* trimethyl(pyrrolidino)silane adsorbed on dried amorphous SiO2, with strained, exposed Si and 1.4 free OH per nm², coverage 0.69 per nm², intact: r2SCAN+rVV10 (remark: one small patch, and a learned potential made the glass; the surface is metastable, as it has a lower form) shortest bond from adsorbate N to surface Si 1.96 Å, largest change in Si-N bond length on adsorption 0.137 Å, largest change in C-N bond length on adsorption 0.057 Å, largest change in C-H bond length on adsorption -0.014 Å
* Ti(N(CH3)2)3Cp adsorbed on Si-terminated C49-TiSi2(021) (axes a < c < b): rev-vdW-DF2 shortest bond from adsorbate N to surface Si 2.01 Å, longest Ti-N bond length within the adsorbate 2.23 Å, longest C-N bond length within the adsorbate 1.49 Å, longest Ti-C bond length within the adsorbate 2.40 Å, longest C-C bond length within the adsorbate 1.42 Å
* SiH(NMe2)3 adsorbed on bare Si(100), with buckled dimers (p(2×2)), coverage 0.85 × 10¹⁴ cm⁻², molecular state: r2SCAN+rVV10 (remark: at best metastable, as a reacted form is lower in r2SCAN+rVV10) shortest bond from adsorbate N to surface Si 2.00 Å, largest change in Si-N bond length on adsorption 0.124 Å, largest change in C-N bond length on adsorption 0.057 Å, largest change in Si-H bond length on adsorption -0.027 Å
* SiH3N(CH3)2 adsorbed on Si-terminated PtSi(011) (axes b < a < c): rev-vdW-DF2 shortest bond from adsorbate N to surface Si 1.98 Å, C-N bond length within the adsorbate 1.50 Å, N-Si bond length within the adsorbate 1.85 Å, longest Si-H bond length within the adsorbate 1.49 Å
* NH* on Co/Si-terminated CoSi2(110): rev-vdW-DF2 shortest bond from adsorbate N to surface Si 1.75 Å, N-H bond length within the adsorbate 1.02 Å
* Ti(NMe2)4 adsorbed on bare NiSi(010), in the setting Pnma, whose b is the shortest axis, coverage 0.44 × 10¹⁴ cm⁻², molecular state: vdW-DF2 (remark: the thin slab distorts; the surface is metastable, as it has a lower form) shortest bond from adsorbate N to surface Si 1.96 Å
* N(CH3)2 adsorbed on Si-terminated tetragonal MoSi2(112) precovered with 2.4 N(CH3)2 per nm², periodic surface cell of 1.24 square nanometres: rev-vdW-DF2 shortest bond from adsorbate N to surface Si 1.75 Å, longest C-H bond length within the adsorbate 1.11 Å, longest C-N bond length within the adsorbate 1.46 Å
* N(CH3)2 adsorbed on Si-terminated ZrSi2(021) (axes c < a < b): rev-vdW-DF2 shortest bond from adsorbate N to surface Si 1.85 Å, shortest bond from adsorbate N to surface Zr 2.42 Å, longest C-H bond length within the adsorbate 1.11 Å, C-N bond length within the adsorbate 1.48 Å
* HNMe2 adsorbed on bare β-Si3N4(0001), coverage 0.67 × 10¹⁴ cm⁻², molecular state: r2SCAN+rVV10 (remark: the surface is metastable, as it has a lower form) shortest bond from adsorbate N to surface Si 1.88 Å, shortest hydrogen bond (N-H···N, from the adsorbate's H to the acceptor) 1.75 Å, largest change in C-N bond length on adsorption 0.040 Å, largest change in N-H bond length on adsorption 0.040 Å, largest change in C-H bond length on adsorption -0.013 Å
* SiMe2(NMe2)2 adsorbed on bare Si0.5Ge0.5(100), with buckled dimers (p(2×2)), coverage 0.82 per nm², intact: r2SCAN+rVV10 (remark: one random arrangement of the alloy; at best metastable, as a reacted form is lower in r2SCAN+rVV10) shortest bond from adsorbate N to surface Si 1.97 Å, largest change in Si-N bond length on adsorption 0.156 Å, largest change in C-N bond length on adsorption 0.050 Å, largest change in Si-C bond length on adsorption -0.019 Å
* SiN(CH3)2 adspecies on the Si-terminated (011) surface of IrSi (cell axes b < a < c): rev-vdW-DF2 shortest bond from adsorbate N to surface Si 1.88 Å, shortest bond from adsorbate Si to surface Ir 2.36 Å, shortest bond from adsorbate Si to surface Si 2.88 Å, longest C-N bond length within the adsorbate 1.49 Å, N-Si bond length within the adsorbate 2.06 Å
* SiH3N(CH3)2 adsorbate on Si-terminated RhSi(011) with the MnP structure (lattice axes b < a < c): rev-vdW-DF2 (remark: some starts fell apart, so it may be short-lived) shortest bond from adsorbate N to surface Si 1.94 Å, shortest bond from adsorbate Si to surface Rh 2.36 Å, shortest bond from adsorbate Si to surface Si 2.81 Å, shortest bond from adsorbate H to surface Rh 1.67 Å, C-N bond length within the adsorbate 1.49 Å, N-Si bond length within the adsorbate 1.90 Å
* SiH3N(C(CH3)(NCH3))(CH3) adsorbed on Ru/Si-terminated CsCl-type RuSi(110): rev-vdW-DF2 (remark: some starts fell apart, so it may be short-lived) shortest bond from adsorbate N to surface Si 1.92 Å, shortest bond from adsorbate Si to surface Ru 2.34 Å, shortest bond from adsorbate Si to surface Si 2.87 Å, shortest bond from adsorbate H to surface Ru 1.67 Å, longest C-N bond length within the adsorbate 1.47 Å, C-C bond length within the adsorbate 1.50 Å